When Mo_Si in zinc-blende SiC (3C polytype, charge 0, spin 1, about Td symmetry, nucleus: Si with 4 C at 1.87 to 1.89 Å, 3.12 Å from the atom with the most spin, mean of 12 alike) is calculated with r2SCAN on HSE06 geometries (remark: the isotropic part lacks core polarization), the isotropic hyperfine interaction with the ²⁹Si nucleus is -26.4 MHz and the anisotropic ²⁹Si hyperfine constant b (A∥ = a + 2b) is -1.47 MHz.